Formula  Symmetry  Case  Method  Remark  Result
Ag3AsS4 (silver tetrathioarsenate)  I-42m  (100) slab, 14.1 Å slab  DFT (r2SCAN)  -  EA 5.01 eV
BaAu5  P6/mmm  (10-10) surface, 8.0 Å film  DFT (r2SCAN)  -  avg. NN distance rNN 2.844 Å; extent of the slab's atomic coordinates along the surface normal 6.586 Å; min. internuclear distance 2.658 Å
Ag2SrTe2  I4/mmm  (100) slab, 8.4 Å slab  rSCAN  -  EA 3.48 eV
NaGeSb  P6_3mc  (10-10) slab, 13.9 Å slab  DFT (PBEsol)  -  specific surface energy 0.65 J m-2
Sr2Pt3AuGe4  P-4m2  -  DFT (r2SCAN)  -  average DOS within approximately ±0.4 eV of the Fermi level 0.415 states/eV per atom
BaSrMgTaO6  F-43m  K substituting for Sr, 1 in 4  hybrid DFT (HSE06)  -  average DOS within approximately ±0.4 eV of the Fermi level 0.545 states/eV per atom
Pt5Co  P-62m  (10-10) slab, 8.2 Å slab  PBEsol+DMFT  -  largest screened d-shell local moment in the paramagnetic phase 1.713 Bohr magnetons; max. d-shell μ_inst 1.961 Bohr magnetons
VTi3C2N2  C2/m  (010) slab, 6.0 Å slab  DFT (r2SCAN)  -  workfunction 3.69 eV
ZnCoZrSc  F-43m  -  WC  -  average DOS within approximately ±0.4 eV of the Fermi level 0.808 states/eV per atom
V3SeS3  Cm  -  DFT (r2SCAN)  doubtful: the cells may be in different spin or electronic states, so their differences needn't come from the stated change  average DOS within approximately ±0.4 eV of the Fermi level 0.503 states/eV per atom; spin polarisation in the vicinity of the Fermi level 73.68 %; maximum spin magnetic moment on a single atom 2.246 Bohr magnetons; mixing energy relative to V3Se4 and V3S4 in the C2/m structure -30.25 meV/atom
Co2N (dicobalt nitride)  Pnnm  -  hybrid DFT (HSE06)  -  computed band gap Eg 0.00 eV
CdS (cadmium monosulfide)  P4_2/mnm  (001) slab, 10.4 Å slab  DFT (PBEsol)  -  specific surface energy 0.47 J m-2
BaCaLa  P4/nmm  -  MS1  -  average DOS within approximately ±0.4 eV of the Fermi level 1.427 states/eV per atom
Ni5Rh4  I4/mmm  -  DFT (r2SCAN)  -  total magnetic moment per atom 0.84 Bohr magnetons per atom
ζ′-SnAu5  -  Lu substituting for Au (next to 10 Au and 2 Sn), sublattice concentration 1/20  N12  -  average DOS within approximately ±0.4 eV of the Fermi level 0.321 states/eV per atom
BiCuCaBaO5  P4mm  -  PBEsol+DMFT  doubtful: the cells may be in different spin or electronic states, so their differences needn't come from the stated change  largest screened d-shell local moment in the paramagnetic phase 0.038 Bohr magnetons; max. d-shell μ_inst 0.419 Bohr magnetons
CsClF2  R-3m  neutral Cl vacancy defect, 32-site supercell  DFT (r2SCAN)  -  net magnetic moment of the simulation cell (spin only) 1 Bohr magnetons; maximum spin magnetic moment on a single atom 0.238 Bohr magnetons
ReNbS4  P-1  vanadium substituting for Nb, sublattice concentration 1/6  r²SCAN-L  doubtful: it includes the strain energy of another functional's geometry  substitutional energy 0.43 eV
CuPdHf  -  (110) film, ca. 7 Å thick, outermost copper exchanged for cobalt  DFT (PBEsol)  -  total magnetic moment per atom 0.20 Bohr magnetons per atom
AgCu3Rh3  Cmcm  -  DFT (r2SCAN)  -  volume 13.4 Å^3/atom
Ir3InAl2  P4/mmm  (110) surface, 6.3 Å film  hybrid DFT (HSE06)  -  average DOS within approximately ±0.2 eV of the Fermi level 0.531 states/eV per atom
Hg2Cd4Se5Te  Cm  -  Stillinger-Weber (force field)  -  θD from elastic constants 210.2 K
Nb3ZrMg4N8  R-3m  -  optB86b-vdW  -  average DOS within approximately ±0.4 eV of the Fermi level 0.283 states/eV per atom
LaZrNi8B2  P6/mmm  neutral B vacancy, 36-atom cell  hybrid DFT (HSE06)  -  average DOS within approximately ±0.4 eV of the Fermi level 0.356 states/eV per atom
RuB  P-6m2  (11-20) surface, 9.9 Å film  optPBE-vdW  -  average DOS within approximately ±0.2 eV of the Fermi level 0.505 states/eV per atom
Al3La9O2  P-3m1  N substituting for O, sublattice concentration 1/4  DFT (r2SCAN)  -  lattice parameter along the a axis 7.152 Å; c-axis length 8.771 Å; ⟨dNN⟩ (dopant site, 6-fold coordination) 2.503 Å; per-atom volume change ΔV/V0 0.453 %
MnAlB  C2/m  (010) surface, 5.8 Å film  DFT (PBEsol)  -  average DOS within approximately ±0.2 eV of the Fermi level 0.625 states/eV per atom; spin polarisation in the vicinity of the Fermi level -29.36 %; maximum spin magnetic moment on a single atom 1.845 Bohr magnetons
hexagonal FeBaO3  -  La substituting for Ba (site 2 of 2), sublattice concentration 1/6  MS-PBEl  doubtful: it includes the strain energy of another functional's geometry  substitutional energy -2.14 eV
Y3Pd2Ga  P4/mmm  Zr substituting for Y (8-fold site), 1 in 12  GAM  -  average DOS within approximately ±0.4 eV of the Fermi level 0.760 states/eV per atom
NdP (neodymium monophosphide)  Fm-3m  (001) slab, 8.7 Å slab  PBEsol+D3  -  total magnetic moment per atom 1.51 Bohr magnetons per atom
Pb3ZnLa5  P6_3/mcm  neutral La on the Zn site, 36-atom supercell, referenced to the pure elements  hybrid DFT (HSE06)  doubtful: it includes the strain energy of another functional's geometry  formation energy 1.33 eV
SnPb4Se2Te3  C2/m  -  SevenNet-l3i5 (machine-learned potential)  without LO-TO splitting  highest phonon wavenumber at q = 0 (without LO–TO splitting) 135 1/cm